DFT results

1. trigonal SnSiGe2 (space group P3m1, trigonal): DFT-PBE electronic density of states near the Fermi level (within about 0.4 eV) 0.119 states/eV per atom
2. ScMg2 (space group I41/amd): DFT (LDA) electronic density of states near the Fermi level (within about 0.4 eV) 0.814 states/eV per atom
3. rhombohedral CoFe3 (space group R-3m, rhombohedral), Zn substitutional on Co (Zn(Co)), Zn doping level: 20%: DFT (LDA) electronic density of states near the Fermi level (within about 0.4 eV) 1.063 states/eV per atom, spin polarisation near the Fermi level -1.81 %, total magnetization of the cell 38.39 Bohr magnetons, maximum local spin moment 2.168 Bohr magnetons
4. monoclinic Zr3HfSi3Ge (space group Pm, monoclinic): WC electronic density of states near the Fermi level (within about 0.4 eV) 0.301 states/eV per atom
5. tetragonal WSi2 (space group I4/mmm), As substituting for Si, 5.56% As: DFT-PBEsol electronic density of states near the Fermi level (within about 0.4 eV) 0.175 states/eV per atom
6. rhombohedral In2Ni3S2 (space group R-3m, rhombohedral), neutral N at an interstitial site (N(i)), supercell of 28 atoms: DFT-r2SCAN electronic density of states near the Fermi level (within about 0.4 eV) 0.404 states/eV per atom
7. LuRuB4 (space group Pbam), C substituting for B (site 1 of 4), 6.25% C: DFT-r2SCAN electronic density of states near the Fermi level (within about 0.4 eV) 0.214 states/eV per atom
8. GeCSi6 (space group Cm): DFT-PBEsol electronic density of states near the Fermi level (within about 0.4 eV) 0.047 states/eV per atom
9. monoclinic Ni3CuI8 (space group C2/m, monoclinic): PBE+D3(BJ) electronic density of states near the Fermi level (within about 0.4 eV) 0.625 states/eV per atom, spin polarisation near the Fermi level 13.77 %, maximum local spin moment 1.133 Bohr magnetons
10. tetragonal Ti2CuS4 (space group I4_1/amd, tetragonal), Sn substitutional on Ti (Sn(Ti)), substituted fraction x = 1/8: DFT-PBE electronic density of states near the Fermi level (within about 0.4 eV) 0.398 states/eV per atom
11. tetragonal FeLi2Te2 (space group P-4m2, tetragonal), W substitutional on Fe (W(Fe)), W doping level: 16.7%: revPBE (remark: not the ground state) electronic density of states near the Fermi level (within about 0.4 eV) 0.515 states/eV per atom, spin polarisation near the Fermi level -96.32 %, total magnetization of the cell 16 Bohr magnetons, maximum local spin moment 3.423 Bohr magnetons
12. Si2CGe (space group P3m1), neutral Si-on-C antisite, 36-atom cell: rev-vdW-DF2 electronic density of states near the Fermi level (within about 0.4 eV) 0.198 states/eV per atom
13. rhombohedral TiVCN (space group R3m, rhombohedral), Fe substitutional on Ti (Fe(Ti)), substituted fraction x = 1/7: AM05 electronic density of states near the Fermi level (within about 0.4 eV) 0.484 states/eV per atom, spin polarisation near the Fermi level 1.89 %, total magnetization of the cell 2.482 Bohr magnetons, maximum local spin moment 1.875 Bohr magnetons
14. trigonal TiZrRuN3 (space group P3m1, trigonal): revPBE electronic density of states near the Fermi level (within about 0.4 eV) 0.393 states/eV per atom
15. trigonal TaScSe2Te2 (space group P3m1, trigonal), Bi substitutional on Te (Bi(Te)) (next to 3 Ta), Bi doping level: 12.5%: optB88-vdW electronic density of states near the Fermi level (within about 0.4 eV) 0.553 states/eV per atom
16. hexagonal NbSi2, Ta substitutional on Nb (Ta(Nb)), Ta doping level: 11.1%: DFT-PBEsol electronic density of states near the Fermi level (within about 0.4 eV) 0.323 states/eV per atom